Calculated properties

| compound | space group | case | method | remark | result |
|---|---|---|---|---|---|
| orthorhombic Hf$_3$Zr$_5$Au$_8$In$_4$ | Amm2 | - | DFT (r2SCAN) | - | transverse speed of sound in a polycrystal 2.205 km/s; elastic Debye temperature 269.7 K |
| monoclinic Hf$_4$TiSSe$_9$ | Cm | two-dimensional (2D) nanosheet, 2-layer-thick film | r2SCAN+D3(BJ) | - | ionization potential 5.82 eV |
| tetragonal Cs$_2$CaI$_4$ (100) | I4/mmm | 9.1 Å thick | DFT (PBEsol) | - | computed band gap 3.55 eV |
| monoclinic In$_3$AlAs$_4$ | Pm | Cd on the Al site (Cd$_{Al}$) (site 1 of 2), sublattice concentration 1/4 | HISS | doubtful | computed widest gap near the Fermi level 0.833 eV; net spin moment of the cell 1 μB |
| cubic cesium uranium bromide (Cs2UBr6) | Fm-3m | - | SOGGA | - | largest spin moment on one atom 2.087 μB |
| orthorhombic NbRh (001) | Pmma | 14.4 Å thick | HISS | - | density of states within about 0.2 eV of the Fermi level 0.724 states/eV per atom |
| cubic Yb$_4$Bi$_3$ | I$\bar{4}$3d | neutral Yb vacancy (V$_{Yb}$), 28-atom simulation cell, Yb-rich chemical potentials | hybrid DFT (HSE06) | doubtful: it includes the strain energy of another functional's geometry | formation energy 3.08 eV |
| Ca2YZn3 | P4/mmm | - | hybrid DFT (HSE06) | doubtful: it includes the strain energy of another functional's geometry | formation energy -0.25 eV per atom |
| monoclinic MgHg$_2$Te$_3$ (010) | Cc | 6.9 Å thick | MS-B86bl | - | electron affinity 3.65 eV |
| Sc2NbPt9 | P4/mmm | - | DFT (PBEsol) | - | density of states within about 0.4 eV of the Fermi level 0.399 states/eV per atom |
| cubic MoMn$_2$Co | Fm$\bar{3}$m | neutral Mo vacancy (V$_{Mo}$), simulation box of 32 atoms | BEEF-vdW | doubtful | density of states within about 0.4 eV of the Fermi level 0.725 states/eV per atom; spin polarisation near the Fermi level 21.98 %; net spin moment of the cell 41.79 μB; largest spin moment on one atom 2.473 μB |
| trigonal MgRh$_3$In$_2$ | P$\bar{3}$m1 | - | PET-OMat-S (machine-learned potential) | - | bulk modulus 139 GPa |